Relaxed structures from a DFT study of W substituting for Al at the coincidence interface of Al3Sc(111) with N-terminated wurtzite AlN(000-1)

They can include metastable forms and reference structures, such as a clean host or a free molecule. Learned potentials proposed many of the starting structures, and made any amorphous part.

A periodic cell (Al132N52Sc27W), relaxed in r2SCAN with the first 42 atoms held:
212
Lattice="11.5584 0 0 -5.7792 10.0099 0 0.4357 -1.8215 26.6868" pbc="T T T"
Al 9.463 2.091 21.524
N 1.896 -0.734 21.646
N 5.02 0.044 21.645
N 8.093 0.797 21.587
N -0.288 1.554 21.588
N 5.932 3.157 21.632
N -2.54 3.924 21.591
N 0.586 4.606 21.641
N 3.678 5.422 21.628
N -1.651 6.96 21.646
N 4.521 8.515 21.634
N 2.839 2.342 21.706
N 6.767 6.238 21.708
N 1.432 7.695 21.701
Al 0.093 -0.245 22.242
Al 3.24 0.523 22.241
Al 6.345 1.363 22.238
Al 4.173 3.673 22.249
Al -1.172 5.153 22.244
Al 1.919 5.875 22.246
Al 4.947 6.727 22.242
Al -3.413 7.491 22.241
Al -0.34 8.261 22.237
Al 8.54 -0.987 22.253
Al 1.031 2.829 22.266
Al 7.252 4.425 22.26
Al 2.216 -0.417 24.783
Al 5.123 -0.433 24.786
Al 5.075 4.538 24.823
Al 2.209 4.629 24.821
Al -2.12 7.066 24.789
Al 3.72 7.064 24.816
Al 8.05 -0.421 24.884
Al 10.939 -0.405 24.853
Al 6.552 2.018 24.858
Al 0.74 2.106 24.886
Sc 3.612 2.074 24.883
Al 7.989 4.525 24.888
Al -0.712 4.599 24.859
Sc 6.587 7.032 24.88
Sc 0.801 7.121 24.885
Sc 9.444 2.069 24.973
Al 3.225 2.218 0.542
Al 1.761 4.749 0.547
Al 4.663 4.713 0.529
Al 0.318 7.238 0.527
Al 6.096 7.21 0.544
Al -3.999 9.741 0.539
Al -1.127 9.733 0.537
Al 1.801 9.732 0.541
Al 4.679 9.74 0.522
Sc 0.355 2.249 0.582
Sc 6.118 2.192 0.581
Al 9.021 2.217 0.58
Al -1.121 4.747 0.585
Al 7.538 4.711 0.582
Sc -2.593 7.238 0.58
Sc 3.22 7.231 0.58
Al 0.327 0.564 2.927
Sc 3.211 0.556 2.918
Al 6.104 0.554 2.923
Sc 8.999 0.551 2.924
Al 4.66 3.048 2.937
Al 1.765 3.064 2.933
Sc 0.319 5.572 2.932
Al 3.207 5.561 2.93
Sc 6.089 5.555 2.927
Al -4.021 8.062 2.921
Al -1.133 8.064 2.927
Al 1.77 8.066 2.926
Al 4.656 8.061 2.925
Al -1.121 3.064 2.958
Al 7.55 3.053 2.957
Al -2.577 5.559 2.956
Al 1.751 1.395 5.299
Al 4.652 1.39 5.293
Al 7.548 1.386 5.311
Al 10.427 1.397 5.322
Al 0.31 3.901 5.316
Sc 3.198 3.896 5.293
Al 6.094 3.887 5.316
Al -1.129 6.393 5.321
Al 1.76 6.402 5.306
Al 4.641 6.4 5.3
Al 7.52 6.387 5.308
Al -2.58 8.893 5.283
Sc 0.32 8.9 5.275
Al 3.206 8.901 5.303
Sc 6.088 8.899 5.278
Sc 8.981 3.9 5.385
Sc -2.639 7.219 7.625
Al 0.289 7.221 7.649
Al 4.577 -0.295 7.656
Al 7.504 -0.313 7.681
Al 1.77 -0.233 7.677
Al 10.421 -0.239 7.667
Al 3.224 2.173 7.67
Sc 6.136 2.18 7.68
Al 8.983 2.221 7.743
Sc 0.301 2.291 7.695
Al 1.777 4.718 7.691
Al 4.673 4.699 7.659
Sc 3.204 7.224 7.685
Al 6.067 7.282 7.667
Al 7.587 4.728 7.847
Al -1.227 4.75 7.878
Al 0.392 0.664 9.929
Al 4.699 2.863 9.915
Al -1.306 8.023 9.894
Al 5.867 0.337 10.027
Al 3.252 5.514 10.03
Al 1.708 8.014 10.028
Al -4.084 8.223 10.001
Sc 8.839 0.54 10.084
Al 2.009 2.967 10.053
Sc 0.391 5.493 10.107
Sc 6.068 5.662 10.07
Al 4.647 8.171 10.052
Al 7.613 3.146 10.16
Al -1.279 3.199 10.219
W -2.659 5.656 10.397
Sc 3.224 0.581 11.976
Sc 0.117 -0.574 12.336
Al 6.352 1.64 12.287
Sc 3.862 3.852 12.294
Al -3.213 7.423 12.309
Sc 0 8.379 12.267
Al 9.694 1.727 12.416
Al 0.765 2.661 12.366
Al 7.199 4.599 12.361
Al -1.126 5.167 12.403
Al 1.927 6.193 12.436
Al 4.75 6.633 12.438
Al 2.995 8.862 12.441
N 3.25 0.558 14.161
N 6.382 1.348 14.248
N 9.467 2.078 14.3
N 1.012 2.856 14.31
N 7.273 4.421 14.275
N -1.189 5.144 14.307
N -3.397 7.448 14.254
N -0.306 8.26 14.336
N 8.581 -0.977 14.4
N 0.149 -0.26 14.413
N 4.111 3.644 14.363
N 1.905 5.938 14.382
N 5.025 6.701 14.385
Al 1.963 -0.745 14.804
Al 5.015 0.069 14.786
Al 2.794 2.324 14.811
Al 5.905 3.143 14.803
Al -2.529 3.87 14.843
Al 0.593 4.643 14.85
Al 6.809 6.211 14.844
Al -1.625 6.963 14.84
Al 8.128 0.813 14.857
Al -0.302 1.55 14.857
Al 3.678 5.433 14.898
Al 1.469 7.739 14.878
Al 4.572 8.488 14.903
N 1.948 -0.747 16.724
N 5.019 0.056 16.708
N 2.799 2.323 16.723
N 5.92 3.131 16.721
N 6.812 6.204 16.743
N -1.643 6.96 16.74
N 8.134 0.822 16.787
N -0.322 1.577 16.786
N -2.532 3.874 16.769
N 0.58 4.644 16.756
N 3.684 5.425 16.793
N 1.456 7.733 16.773
N 4.571 8.493 16.795
Al 8.568 -1.005 17.29
Al 0.152 -0.245 17.254
Al 3.25 0.548 17.289
Al 6.336 1.339 17.271
Al 9.469 2.089 17.334
Al 1.042 2.856 17.281
Al 4.13 3.618 17.269
Al 7.235 4.414 17.28
Al -1.185 5.174 17.281
Al 1.902 5.938 17.303
Al 5.027 6.701 17.307
Al -3.414 7.474 17.296
Al -0.317 8.263 17.273
N 8.549 -1.018 19.192
N 0.147 -0.251 19.166
N 3.24 0.548 19.196
N 6.32 1.332 19.171
N 1.063 2.852 19.184
N 4.136 3.622 19.183
N 7.226 4.435 19.181
N -1.184 5.188 19.178
N 1.899 5.931 19.205
N 5.019 6.709 19.207
N -3.425 7.474 19.201
N -0.321 8.259 19.189
N 9.466 2.092 19.327
Al 1.915 -0.744 19.743
Al 5.008 0.038 19.743
Al 8.046 0.739 19.682
Al -0.209 1.537 19.681
Al 5.909 3.136 19.739
Al -2.561 3.993 19.688
Al 0.587 4.637 19.746
Al 3.683 5.419 19.731
Al -1.643 6.977 19.742
Al 4.558 8.502 19.734
Al 2.832 2.344 19.77
Al 6.779 6.224 19.775
Al 1.441 7.708 19.765

A periodic cell (Al132N52Sc27W), relaxed in r2SCAN with the first 42 atoms held:
212
Lattice="11.5584 0 0 -5.7792 10.0099 0 0.4357 -1.8215 26.6868" pbc="T T T"
Al 9.463 2.091 21.524
N 1.896 -0.734 21.646
N 5.02 0.044 21.645
N 8.093 0.797 21.587
N -0.288 1.554 21.588
N 5.932 3.157 21.632
N -2.54 3.924 21.591
N 0.586 4.606 21.641
N 3.678 5.422 21.628
N -1.651 6.96 21.646
N 4.521 8.515 21.634
N 2.839 2.342 21.706
N 6.767 6.238 21.708
N 1.432 7.695 21.701
Al 0.093 -0.245 22.242
Al 3.24 0.523 22.241
Al 6.345 1.363 22.238
Al 4.173 3.673 22.249
Al -1.172 5.153 22.244
Al 1.919 5.875 22.246
Al 4.947 6.727 22.242
Al -3.413 7.491 22.241
Al -0.34 8.261 22.237
Al 8.54 -0.987 22.253
Al 1.031 2.829 22.266
Al 7.252 4.425 22.26
Al 2.216 -0.417 24.783
Al 5.123 -0.433 24.786
Al 5.075 4.538 24.823
Al 2.209 4.629 24.821
Al -2.12 7.066 24.789
Al 3.72 7.064 24.816
Al 8.05 -0.421 24.884
Al 10.939 -0.405 24.853
Al 6.552 2.018 24.858
Al 0.74 2.106 24.886
Sc 3.612 2.074 24.883
Al 7.989 4.525 24.888
Al -0.712 4.599 24.859
Sc 6.587 7.032 24.88
Sc 0.801 7.121 24.885
Sc 9.444 2.069 24.973
Al 3.241 2.224 0.54
Al 4.681 4.719 0.524
Al 1.78 4.758 0.544
Al 0.334 7.245 0.529
Al 6.114 7.215 0.542
Al -3.982 9.749 0.537
Al -1.108 9.739 0.541
Al 1.818 9.739 0.545
Al 4.697 9.746 0.526
Sc 6.135 2.199 0.581
Al 9.036 2.224 0.583
Sc 0.372 2.258 0.579
Al 7.554 4.719 0.581
Al -1.105 4.755 0.584
Sc -2.575 7.247 0.584
Sc 3.238 7.239 0.58
Al 0.357 0.578 2.928
Sc 3.241 0.571 2.919
Al 6.136 0.568 2.933
Sc 9.031 0.566 2.933
Al 1.798 3.08 2.921
Al 4.69 3.063 2.927
Sc 0.352 5.587 2.927
Al 3.24 5.576 2.926
Sc 6.122 5.569 2.924
Al -3.987 8.075 2.923
Al -1.104 8.079 2.938
Al 1.8 8.081 2.93
Al 4.687 8.073 2.926
Al -1.09 3.081 2.956
Al 7.58 3.068 2.957
Al -2.545 5.574 2.958
Al 1.797 1.416 5.283
Al 4.699 1.413 5.299
Al 7.589 1.408 5.316
Al 10.467 1.408 5.323
Al 0.358 3.932 5.309
Sc 3.249 3.914 5.277
Al 6.143 3.908 5.32
Al -1.095 6.416 5.315
Al 1.808 6.418 5.301
Al 4.691 6.411 5.303
Al 7.572 6.407 5.312
Al -2.536 8.914 5.293
Sc 0.362 8.918 5.294
Al 3.252 8.91 5.305
Sc 6.135 8.91 5.276
Sc 9.031 3.909 5.386
Sc 0.378 2.302 7.627
Al 4.635 -0.254 7.671
Al 7.564 -0.275 7.693
Al 1.822 -0.191 7.66
Al 10.476 -0.235 7.653
Al 3.278 2.211 7.674
Sc 6.2 2.218 7.693
Al 1.86 4.74 7.667
Al 4.728 4.731 7.665
Al 7.578 4.744 7.745
Sc -2.593 7.231 7.682
Al 0.321 7.239 7.659
Sc 3.243 7.247 7.686
Al 6.124 7.294 7.682
Al -1.113 4.7 7.85
Al 9.094 2.31 7.878
Al 0.403 0.74 9.896
Al 4.744 2.948 9.923
Al -1.285 8.134 9.919
Al 1.968 3.049 10.003
Al 3.337 5.527 10.049
Al 1.739 8.061 10.029
Al 4.676 8.152 10.033
Al -4.06 8.386 10.028
Al 5.93 0.401 10.051
Sc 8.925 0.539 10.11
Sc 0.456 5.55 10.069
Sc 6.19 5.705 10.081
Al 7.779 3.128 10.213
Al -2.495 5.465 10.167
W -0.959 3.099 10.403
Sc 3.267 0.546 11.978
Sc 0.068 -0.559 12.282
Al 0.85 2.677 12.321
Sc 3.815 3.812 12.324
Al -3.146 7.321 12.273
Sc 0 8.369 12.293
Al 6.313 1.618 12.366
Al 9.417 2.006 12.409
Al 6.809 4.37 12.406
Al -1.018 5.096 12.364
Al 1.956 6.208 12.437
Al 4.76 6.614 12.43
Al 2.986 8.878 12.448
N 3.239 0.53 14.162
N -3.424 7.441 14.224
N 6.353 1.313 14.314
N 9.428 2.077 14.315
N 0.959 2.836 14.272
N 7.229 4.398 14.286
N -1.211 5.127 14.277
N 0.121 -0.239 14.36
N 4.072 3.629 14.39
N 1.887 5.928 14.383
N 5.01 6.691 14.379
N -0.307 8.253 14.361
N 2.787 9.02 14.403
Al 1.934 -0.754 14.788
Al 4.996 0.043 14.816
Al 2.755 2.299 14.798
Al 5.865 3.111 14.832
Al -2.561 3.874 14.842
Al 0.569 4.632 14.848
Al 6.794 6.199 14.827
Al -1.639 6.953 14.803
Al 8.108 0.795 14.875
Al -0.347 1.551 14.865
Al 3.661 5.427 14.903
Al 1.459 7.729 14.892
Al 4.562 8.484 14.885
N 1.922 -0.755 16.71
N 4.995 0.043 16.73
N 2.769 2.311 16.715
N 5.898 3.119 16.741
N 0.563 4.634 16.749
N 6.798 6.197 16.734
N -1.661 6.948 16.721
N 8.121 0.811 16.801
N -0.342 1.571 16.784
N -2.551 3.873 16.768
N 3.67 5.421 16.797
N 1.446 7.724 16.783
N 4.564 8.49 16.782
Al 8.561 -1.014 17.294
Al 0.136 -0.252 17.259
Al 3.226 0.537 17.289
Al 6.319 1.325 17.277
Al 9.449 2.087 17.338
Al 1.023 2.848 17.285
Al 4.106 3.609 17.267
Al 7.216 4.41 17.28
Al -1.204 5.17 17.278
Al 1.89 5.93 17.306
Al 5.018 6.697 17.301
Al -3.427 7.465 17.284
Al -0.334 8.248 17.27
N 8.544 -1.025 19.194
N 0.138 -0.254 19.167
N 3.226 0.543 19.196
N 6.312 1.325 19.176
N 1.052 2.849 19.184
N 4.123 3.616 19.183
N 7.216 4.433 19.182
N -1.192 5.185 19.176
N 1.89 5.924 19.206
N 5.012 6.706 19.204
N -3.432 7.471 19.194
N -0.33 8.251 19.189
N 9.459 2.09 19.328
Al 1.907 -0.749 19.744
Al 4.998 0.032 19.741
Al 8.04 0.734 19.682
Al -0.217 1.533 19.682
Al 5.899 3.132 19.737
Al -2.57 3.992 19.688
Al 0.578 4.634 19.748
Al 3.676 5.415 19.73
Al -1.651 6.974 19.742
Al 4.552 8.497 19.737
Al 2.823 2.34 19.772
Al 6.773 6.221 19.774
Al 1.434 7.703 19.764

A periodic cell (Al132N52Sc27W), relaxed in r2SCAN with the first 42 atoms held:
212
Lattice="11.5584 0 0 -5.7792 10.0099 0 0.4357 -1.8215 26.6868" pbc="T T T"
Al 9.463 2.091 21.524
N 1.896 -0.734 21.646
N 5.02 0.044 21.645
N 8.093 0.797 21.587
N -0.288 1.554 21.588
N 5.932 3.157 21.632
N -2.54 3.924 21.591
N 0.586 4.606 21.641
N 3.678 5.422 21.628
N -1.651 6.96 21.646
N 4.521 8.515 21.634
N 2.839 2.342 21.706
N 6.767 6.238 21.708
N 1.432 7.695 21.701
Al 0.093 -0.245 22.242
Al 3.24 0.523 22.241
Al 6.345 1.363 22.238
Al 4.173 3.673 22.249
Al -1.172 5.153 22.244
Al 1.919 5.875 22.246
Al 4.947 6.727 22.242
Al -3.413 7.491 22.241
Al -0.34 8.261 22.237
Al 8.54 -0.987 22.253
Al 1.031 2.829 22.266
Al 7.252 4.425 22.26
Al 2.216 -0.417 24.783
Al 5.123 -0.433 24.786
Al 5.075 4.538 24.823
Al 2.209 4.629 24.821
Al -2.12 7.066 24.789
Al 3.72 7.064 24.816
Al 8.05 -0.421 24.884
Al 10.939 -0.405 24.853
Al 6.552 2.018 24.858
Al 0.74 2.106 24.886
Sc 3.612 2.074 24.883
Al 7.989 4.525 24.888
Al -0.712 4.599 24.859
Sc 6.587 7.032 24.88
Sc 0.801 7.121 24.885
Sc 9.444 2.069 24.973
Al 3.24 2.205 0.538
Al 1.776 4.738 0.543
Al 4.678 4.701 0.527
Al 0.331 7.226 0.523
Al 6.112 7.197 0.546
Al -3.985 9.729 0.541
Al -1.111 9.722 0.539
Al 1.816 9.72 0.543
Al 4.694 9.728 0.528
Sc 0.371 2.238 0.583
Sc 6.134 2.181 0.576
Al 9.036 2.207 0.581
Al -1.106 4.738 0.583
Al 7.552 4.702 0.583
Sc -2.578 7.228 0.584
Sc 3.236 7.219 0.58
Al 0.356 0.545 2.937
Sc 3.239 0.537 2.919
Al 6.133 0.532 2.921
Sc 9.027 0.53 2.927
Al 1.794 3.044 2.922
Al 4.688 3.031 2.927
Al 3.235 5.543 2.927
Sc 6.12 5.535 2.932
Sc 0.349 5.552 2.924
Al -3.99 8.04 2.933
Al -1.106 8.046 2.927
Al 1.795 8.045 2.925
Al 4.685 8.04 2.928
Al -1.093 3.045 2.957
Al 7.579 3.032 2.955
Al -2.547 5.54 2.958
Al 1.794 1.367 5.293
Al 4.694 1.363 5.283
Al 7.592 1.352 5.307
Al 10.471 1.366 5.317
Al 0.349 3.875 5.311
Sc 3.236 3.869 5.275
Al 6.133 3.869 5.321
Al -1.1 6.363 5.319
Al 1.792 6.368 5.303
Al 4.678 6.366 5.303
Al 7.571 6.36 5.315
Al -2.539 8.862 5.299
Sc 0.353 8.866 5.276
Al 3.241 8.862 5.3
Sc 6.13 8.864 5.295
Sc 9.015 3.861 5.385
Sc 6.171 2.147 7.625
Al 4.705 4.681 7.65
Al 7.541 -0.358 7.667
Al 1.83 -0.262 7.674
Al 4.641 -0.32 7.674
Al 10.475 -0.272 7.661
Al 3.29 2.143 7.656
Sc 0.367 2.254 7.682
Al -1.093 4.699 7.744
Al 1.842 4.684 7.681
Sc -2.592 7.155 7.694
Al 0.321 7.175 7.662
Sc 3.243 7.202 7.684
Al 6.127 7.22 7.691
Al 8.994 2.237 7.849
Al 7.602 4.602 7.879
Al 0.488 0.666 9.919
Al 4.807 2.9 9.892
Al -1.233 8.051 9.925
Al 6.021 0.396 10.001
Al 2.099 2.942 10.03
Al 3.308 5.512 10.03
Al 1.705 7.979 10.045
Al 4.701 8.1 10.032
Al -4.036 8.297 10.049
Sc 8.939 0.452 10.072
Sc 0.436 5.418 10.081
Sc 6.149 5.631 10.106
Al -1.21 3.051 10.168
Al -2.59 5.333 10.213
W 7.535 2.904 10.399
Sc 3.216 0.526 11.977
Sc 0.057 -0.552 12.306
Al 6.293 1.534 12.322
Al 0.727 2.681 12.286
Sc 3.851 3.847 12.268
Sc -0.013 8.426 12.322
Al 9.308 1.945 12.369
Al 7.19 4.474 12.402
Al -1.023 5.546 12.407
Al 1.934 6.21 12.43
Al 4.779 6.615 12.436
Al -3.151 7.361 12.35
Al 2.981 8.844 12.45
N 3.219 0.555 14.161
N 0.966 2.865 14.244
N 6.362 1.37 14.275
N 9.422 2.106 14.286
N 4.104 3.642 14.338
N 7.246 4.433 14.304
N -1.211 5.178 14.289
N -3.442 7.485 14.288
N 8.565 -0.967 14.405
N 0.115 -0.234 14.384
N 1.886 5.945 14.378
N 5.005 6.712 14.383
N -0.302 8.294 14.387
Al 1.92 -0.723 14.816
Al 4.993 0.09 14.799
Al -0.35 1.569 14.826
Al 2.761 2.328 14.782
Al 5.888 3.151 14.841
Al -2.543 3.901 14.842
Al 0.565 4.652 14.831
Al 6.786 6.227 14.845
Al -1.649 7.005 14.831
Al 8.109 0.823 14.873
Al 3.663 5.438 14.885
Al 1.46 7.747 14.894
Al 4.557 8.5 14.899
N 1.922 -0.727 16.73
N 4.998 0.075 16.721
N 2.774 2.338 16.701
N 5.901 3.141 16.741
N 0.562 4.65 16.741
N 6.793 6.215 16.749
N -1.661 6.974 16.74
N 8.12 0.832 16.794
N -0.344 1.591 16.765
N -2.544 3.891 16.768
N 3.67 5.43 16.783
N 1.448 7.738 16.785
N 4.56 8.504 16.791
Al 8.559 -0.999 17.295
Al 0.132 -0.229 17.256
Al 3.228 0.564 17.288
Al 6.321 1.346 17.282
Al 9.455 2.104 17.334
Al 1.02 2.864 17.274
Al 4.107 3.627 17.271
Al 7.223 4.429 17.283
Al -1.199 5.19 17.277
Al 1.889 5.941 17.299
Al 5.013 6.709 17.304
Al -3.431 7.487 17.291
Al -0.331 8.274 17.267
N 8.543 -1.014 19.194
N 0.135 -0.242 19.166
N 3.229 0.558 19.195
N 6.313 1.337 19.177
N 1.053 2.857 19.177
N 4.124 3.626 19.183
N 7.219 4.441 19.184
N -1.19 5.195 19.176
N 1.891 5.932 19.202
N 5.008 6.714 19.206
N -3.434 7.482 19.2
N -0.329 8.266 19.188
N 9.46 2.098 19.325
Al 1.906 -0.737 19.741
Al 4.999 0.042 19.742
Al 8.04 0.743 19.683
Al -0.216 1.543 19.682
Al 5.901 3.142 19.739
Al -2.566 3.999 19.689
Al 0.579 4.642 19.746
Al 3.675 5.424 19.732
Al -1.651 6.984 19.74
Al 4.551 8.507 19.735
Al 2.822 2.35 19.773
Al 6.772 6.23 19.773
Al 1.433 7.711 19.762

A periodic cell (Al132N52Sc27W), relaxed in r2SCAN with the first 42 atoms held:
212
Lattice="11.5584 0 0 -5.7792 10.0099 0 0.4357 -1.8215 26.6868" pbc="T T T"
Al 9.463 2.091 21.524
N 1.896 -0.734 21.646
N 5.02 0.044 21.645
N 8.093 0.797 21.587
N -0.288 1.554 21.588
N 5.932 3.157 21.632
N -2.54 3.924 21.591
N 0.586 4.606 21.641
N 3.678 5.422 21.628
N -1.651 6.96 21.646
N 4.521 8.515 21.634
N 2.839 2.342 21.706
N 6.767 6.238 21.708
N 1.432 7.695 21.701
Al 0.093 -0.245 22.242
Al 3.24 0.523 22.241
Al 6.345 1.363 22.238
Al 4.173 3.673 22.249
Al -1.172 5.153 22.244
Al 1.919 5.875 22.246
Al 4.947 6.727 22.242
Al -3.413 7.491 22.241
Al -0.34 8.261 22.237
Al 8.54 -0.987 22.253
Al 1.031 2.829 22.266
Al 7.252 4.425 22.26
Al 2.216 -0.417 24.783
Al 5.123 -0.433 24.786
Al 5.075 4.538 24.823
Al 2.209 4.629 24.821
Al -2.12 7.066 24.789
Al 3.72 7.064 24.816
Al 8.05 -0.421 24.884
Al 10.939 -0.405 24.853
Al 6.552 2.018 24.858
Al 0.74 2.106 24.886
Sc 3.612 2.074 24.883
Al 7.989 4.525 24.888
Al -0.712 4.599 24.859
Sc 6.587 7.032 24.88
Sc 0.801 7.121 24.885
Sc 9.444 2.069 24.973
Al 3.226 2.235 0.53
Al 4.665 4.728 0.519
Al 1.76 4.768 0.536
Al 6.095 7.22 0.537
Al 0.317 7.25 0.519
Al -1.124 9.746 0.526
Al 1.804 9.748 0.537
Al -4.002 9.756 0.526
Al 4.677 9.756 0.517
Sc 6.117 2.208 0.579
Al 9.019 2.23 0.58
Sc 0.356 2.266 0.579
Al 7.536 4.727 0.577
Al -1.12 4.764 0.579
Sc 3.219 7.245 0.576
Sc -2.593 7.254 0.578
Al 0.322 0.593 2.912
Sc 3.211 0.584 2.875
Al 6.11 0.582 2.918
Sc 8.999 0.573 2.921
Al -1.12 3.093 2.947
Al 1.765 3.097 2.919
Al 4.662 3.082 2.925
Al -2.576 5.588 2.945
Sc 0.324 5.601 2.915
Al 3.207 5.592 2.926
Sc 6.086 5.586 2.92
Al -4.02 8.085 2.909
Al -1.131 8.089 2.915
Al 1.771 8.092 2.922
Al 4.651 8.084 2.918
Al 7.544 3.079 2.951
Al 1.742 1.446 5.231
Al 4.669 1.443 5.237
Al -2.582 8.918 5.226
Al 7.543 1.428 5.308
Al 10.412 1.431 5.311
Al 6.091 3.943 5.325
Sc 8.973 3.934 5.339
Al 0.31 3.954 5.305
Sc 3.21 3.952 5.293
Al -1.129 6.426 5.299
Al 1.758 6.437 5.318
Al 4.64 6.435 5.328
Al 7.519 6.423 5.299
Sc 0.323 8.931 5.269
Al 3.198 8.943 5.327
Sc 6.07 8.93 5.253
Al 4.672 -0.265 7.514
Al 1.675 -0.234 7.481
Al 3.215 2.293 7.52
Al 7.496 -0.239 7.694
Al 10.4 -0.201 7.681
Sc 0.322 2.321 7.683
Sc 6.06 2.254 7.716
Al 8.943 2.262 7.718
Al -1.14 4.775 7.706
Al 1.788 4.777 7.692
Al 4.657 4.794 7.746
Al 7.509 4.756 7.745
Sc -2.629 7.263 7.67
Al 0.292 7.25 7.651
Sc 3.183 7.289 7.738
Al 6.059 7.308 7.675
W 3.15 0.549 9.368
Al -1.318 8.21 9.939
Al 0.48 0.799 10.012
Al 1.616 8.098 10.05
Al -4.062 8.413 10.026
Sc 8.839 0.598 10.128
Al 2.208 2.964 10.072
Al -1.18 3.093 10.113
Al 7.423 3.109 10.138
Sc 0.354 5.516 10.072
Sc 6.213 5.8 10.12
Al 4.649 8.234 10.065
Al 5.661 0.681 10.203
Al -2.532 5.637 10.192
Al 3.301 5.557 10.153
Sc 4.427 3.534 11.959
Sc 3.101 0.433 12.079
Al 0.747 2.715 12.343
Sc -0.043 8.408 12.348
Sc 0.068 -0.581 12.355
Al -1.231 4.901 12.439
Al 1.89 6.201 12.413
Al 4.766 6.619 12.397
Al -3.263 7.399 12.361
Al 2.937 8.839 12.441
Al 6.626 1.493 12.455
Al 9.333 2.241 12.474
Al 7.446 4.422 12.45
N 4.15 3.599 14.175
N 3.254 0.528 14.263
N 0.992 2.833 14.278
N 1.917 5.902 14.336
N 5.008 6.668 14.334
N -3.413 7.424 14.301
N 0.126 -0.269 14.413
N 6.42 1.292 14.374
N 9.475 2.058 14.405
N 7.258 4.405 14.373
N -1.183 5.148 14.359
N -0.297 8.24 14.389
N 2.811 9.003 14.403
Al 1.945 -0.76 14.833
Al 2.814 2.33 14.758
Al 5.906 3.109 14.813
Al 0.592 4.629 14.846
Al 3.688 5.356 14.824
Al 5.018 0.045 14.85
Al 8.168 0.774 14.927
Al -0.312 1.538 14.887
Al -2.526 3.867 14.888
Al 6.79 6.183 14.853
Al -1.629 6.945 14.861
Al 1.484 7.703 14.885
Al 4.564 8.452 14.908
N 1.933 -0.759 16.747
N 2.808 2.333 16.695
N 5.902 3.112 16.734
N 3.691 5.39 16.745
N 5.021 0.034 16.756
N 8.149 0.792 16.843
N -0.308 1.563 16.811
N -2.531 3.866 16.815
N 0.589 4.63 16.754
N 6.795 6.198 16.756
N -1.648 6.95 16.764
N 1.467 7.704 16.779
N 4.571 8.467 16.797
Al 8.573 -1.034 17.313
Al 0.147 -0.263 17.271
Al 3.244 0.545 17.277
Al 6.339 1.322 17.281
Al 1.055 2.846 17.282
Al 4.128 3.604 17.285
Al 7.226 4.404 17.278
Al -1.18 5.165 17.288
Al 1.917 5.911 17.297
Al 5.019 6.674 17.305
Al -3.422 7.461 17.303
Al -0.313 8.241 17.285
Al 9.478 2.079 17.351
N 8.551 -1.036 19.207
N 0.14 -0.263 19.178
N 3.235 0.547 19.194
N 6.322 1.327 19.182
N 1.068 2.845 19.187
N 4.134 3.616 19.192
N 7.221 4.429 19.185
N -1.176 5.182 19.187
N 1.907 5.917 19.202
N 5.011 6.694 19.208
N -3.427 7.465 19.21
N -0.315 8.248 19.2
N 9.471 2.085 19.342
Al 1.914 -0.75 19.741
Al 5.007 0.032 19.737
Al 8.05 0.731 19.679
Al -0.208 1.53 19.681
Al 5.91 3.13 19.74
Al -2.56 3.988 19.681
Al 0.591 4.629 19.746
Al 3.683 5.41 19.738
Al -1.642 6.97 19.742
Al 4.558 8.489 19.739
Al 2.832 2.337 19.774
Al 6.777 6.215 19.772
Al 1.443 7.694 19.767
